Computed values

Formula	Symmetry	Case	Theory	Remark	Result
ScZrRuGa	P4mm	(110) surface, 11.5 Å film	OFR2	doubtful: it includes the strain energy of another functional's geometry	specific surface energy 1.76 J/m^2
fergusonite LuNbO4	C2/c	Sb substituting for Lu, 1 in 4	HSE06	-	theoretical maximum bandgap in the neighbourhood of the Fermi energy 3.450 eV; theoretical E_LUMO − E_HOMO 3.450 eV
Mg5ZnO6	P-4m2	-	HSE06	-	cell volume per atom 14.5 A^3/atom
Y2Ni2AlGa3	Cm	-	PBEsol	-	bulk modulus K 101 GPa
(11-20)-oriented InAlPSb surface	P3m1	4.2 Å slab	PBEsol	-	E_vac − E_CBM 3.74 eV
(100)-oriented HfPd2Cu surface	Pmmn	4.5 Å slab	PBEsol	-	specific surface energy 1.72 J/m^2
Fe2Rh5AuAl4	I4/mmm	-	PBEsol	-	magnetic moment per atom 0.61 μ_B/atom
(100)-oriented Nb8Mn surface	I4/mmm	19.3 Å slab	optPBE-vdW	doubtful: it includes the strain energy of another functional's geometry	specific surface energy 2.41 J/m^2